r2SCAN+rVV10 run on non-crystalline Al0.32La0.31Si0.25Zr0.12O1.69 (remark: a learned potential made the glass) finished: harmonic heat capacity at 500 K = 0.593 J/g·K, harmonic heat capacity at 600 K = 0.619 J/g·K
r2SCAN+rVV10 run on amorphous Si34Se37Te29 (remark: a learned potential made the glass; this method failed its lab check; its conductivities tend to be low) finished: κ_AF at 100 K = 0.118 W m-1 K-1, κ_AF at 150 K = 0.129 W m-1 K-1, κ_AF at 200 K = 0.135 W m-1 K-1, κ_AF at 250 K = 0.138 W m-1 K-1, κ_AF at 400 K = 0.143 W m-1 K-1, κ_AF at 500 K = 0.145 W m-1 K-1
r2SCAN+rVV10 run on amorphous Zr37La31Al25Nb7 oxide (remark: a learned potential made the glass; this method failed its lab check; its conductivities tend to be low) finished: κ_AF at 100 K = 0.402 W m-1 K-1, κ_AF at 150 K = 0.569 W m-1 K-1, κ_AF at 200 K = 0.690 W m-1 K-1, κ_AF at 250 K = 0.776 W m-1 K-1, κ_AF at 400 K = 0.913 W m-1 K-1, κ_AF at 500 K = 0.955 W m-1 K-1
r2SCAN+rVV10 run on non-crystalline Si0.68P0.17Al0.15O2.01 (remark: a learned potential made the glass; the cells have voids; this method failed its lab check; its conductivities tend to be low) finished: κ_AF at 100 K = 0.441 W m-1 K-1, κ_AF at 150 K = 0.610 W m-1 K-1, κ_AF at 200 K = 0.726 W m-1 K-1, κ_AF at 250 K = 0.811 W m-1 K-1, κ_AF at 400 K = 0.964 W m-1 K-1, κ_AF at 500 K = 1.02 W m-1 K-1
r2SCAN with HSE06's shift run on non-crystalline Mg0.5Si0.5O1.5 (remark: a learned potential made the glass) finished: calculated E_Tauc = 5.839 eV, index of refraction at 633 nm = 1.576
DFT (r2SCAN) run on amorphous Sn38In36Hf26 oxide (remark: a learned potential made the glass) finished: static relative permittivity ε_r = 17.142
r2SCAN+rVV10 run on amorphous Al73Ta27 oxide (remark: a learned potential made the glass; this method failed its lab check; its conductivities tend to be low) finished: κ_AF at 600 K = 1.23 W m-1 K-1
r2SCAN+rVV10 run on non-crystalline silicon-nitrogen-hydrogen (65 at.% Si, 16 at.% N and 19 at.% H, 2.004 g/cm3) (remark: a learned potential made the glass) finished: Cahill-Pohl minimum thermal conductivity at 300 K = 1.1 W m-1 K-1, glass-limit thermal conductivity from Cahill's formula for T ≫ Θ_D = 1.3 W m-1 K-1, v_L = 6.82 km/s, transverse sound velocity = 4.15 km/s